{"formula": "Ti3Sn", "sg": "#221", "case": "Sc incorporated on the Ti sublattice, dopant: Sc, 4.17%", "xc": "r2SCAN meta-GGA", "density of states within about 0.4 eV of the Fermi level [states/eV per atom]": 1.330}
{"formula": "Ni3Si", "sg": "Pm-3m", "case": "(311) surface, 6.3 Å film", "xc": "DFT-LDA", "remark": "doubtful: it includes the strain energy of another functional's geometry", "surface energy [J/m2]": 2.84}
{"formula": "double perovskite MgLa2GeO6", "case": "H incorporated on the O sublattice, 1 in every 18 substituted", "xc": "GGA-PBEsol", "substitution energy [eV]": 5.67}
{"formula": "Mn4Co4SiGe3", "sg": "#6", "xc": "r2SCAN meta-GGA", "volume [Å³/atom]": 12.7}
{"formula": "CrAlF6", "sg": "#148", "case": "Hg incorporated on the Al sublattice, 1 in every 4 substituted", "xc": "r2SCAN meta-GGA", "lattice constant a [Å]": 4.892, "lattice constant c [Å]": 13.39, "mean distance from the doped site to its 6 nearest neighbours [Å]": 2.198, "change in volume per atom [%]": 3.154}
{"formula": "ordered Mg0.2Cd0.8O", "sg": "#139", "xc": "r²SCAN+D4", "volume [Å³/atom]": 12.3}
{"formula": "Cd4ZnTe5", "sg": "Cm", "xc": "rev-vdW-DF2", "hole mass (harmonic mean over directions) [m_e]": 0.133}
{"formula": "Co2PtNi8", "sg": "C2/m", "case": "(100) surface, 12.3 Å film", "xc": "EAM (force field)", "surface energy [J/m2]": 2.23}
{"formula": "In2Ga3Al3Sb8", "sg": "#1", "case": "Sn incorporated on the Sb sublattice (site 6 of 8), 1 in every 16 substituted", "xc": "DFT-LDA", "remark": "doubtful: it includes the strain energy of another functional's geometry", "substitution energy [eV]": 0.58}
{"formula": "Mg4Sn3Ge3O16", "sg": "#156", "case": "neutral H interstitial, pure-element reservoirs, 26-atom supercell", "xc": "r2SCAN meta-GGA", "formation energy [eV]": 1.19}
{"formula": "Sc4Ag2ZnAl", "sg": "#166", "case": "neutral Ag-on-Zn antisite defect, 32-atom supercell", "xc": "DFT-LDA", "density of states within about 0.4 eV of the Fermi level [states/eV per atom]": 0.988}
{"formula": "YCo4Sn6(001) slab", "sg": "#121", "case": "9.3 Å thick layer", "xc": "HSE06 hybrid DFT", "calculated band gap [eV]": 0.00}